DFT results

crystal	space group	system	theory	remark	electron affinity χ [eV]
Cu₂GeS₂Se	Imm2	(010)-oriented surface, 5.6 Å slab	GAM	-	4.46
AsBaCaF	-	(101) slab, about 8 Å thick, orientation given in the ordered crystal's axes, with cadmium in place of the outermost calcium	sX-LDA	-	2.94
InAl2P3	Cc	(010) surface, 17.8 Å film	N12	-	3.89
iron tetraphosphide	-	(110) slab, ~9 Å thick	DFT-r2SCAN	-	4.70
IrKS₂	-	(11-20) slab, about 11 Å thick, orientation given in the ordered crystal's axes, with silver in place of the outermost potassium	DFT-PBEsol	-	4.60
La3CuO6	P2/m	(110) surface, 12.6 Å film	DFT-PBEsol	-	4.53
Ag₂Cr₂MnS₆	C2/m	(110)-oriented surface, 10.1 Å slab	DFT-HSE06	-	4.79
scandium(III) sulfide	-	selenium substitutional on sulfur (3-fold site) in a sheet, substituted fraction x = 1/21	DFT-PBEsol	-	5.12
InRhF6	C2/m	sheet, 2 layers	SCAN	-	5.41
KYO2	P63/mmc	(11-20) surface, 8.6 Å film	N12-SX	-	1.02
Hg₂Te₃Zn	P3m1	(11-20)-oriented surface, 4.5 Å slab	DFT-r2SCAN	-	3.55
ZnTiO3	P-1	(100) surface, 9.9 Å film	DFT-r2SCAN	-	3.18
KTaN2	I-42d	(110) surface, 6.1 Å film	r2SCAN+rVV10	-	2.56
BaO₃Pd	P6₃mc	(10-10)-oriented surface, 19.6 Å slab	DFT-PBEsol	-	2.43
SnGeO4	Pmmm	(001) surface, 9.8 Å film	HISS	-	4.99
BGaP₂	P3m1	(11-20)-oriented surface, 8.7 Å slab	DFT-HSE06	-	4.04
InAl3PAs3	P3m1	(11-20) surface, 6.1 Å film	N12	-	4.15
SrCaMgP2	-	(110) film, about 8 Å thick (on the ordered crystal's own axes), with Ba for the outermost Ca	HISS	-	1.33
NpOSe	P4/nmm	(100)-oriented surface, 3.8 Å slab	PBEsol+U	-	4.61
MgCd2Cl6	C2/m	sheet, 1 layer	DFT (LDA)	-	4.19
magnesium orthogermanate	Pbam	(110)-oriented surface, 8.9 Å slab	DFT-PBEsol	-	3.44
ordered In₀.₇₅Ga₀.₂₅P₀.₇₅Sb₀.₂₅	Amm2	(010)-oriented surface, 20.9 Å slab	DFT-HSE06	-	4.13
F₄MnZn	P2₁/c	(010)-oriented surface, 9.6 Å slab	SOGGA	not the ground state	4.48
CdK₂SiTe₄	I-42m	(100)-oriented surface, 4.2 Å slab	EV93	-	2.96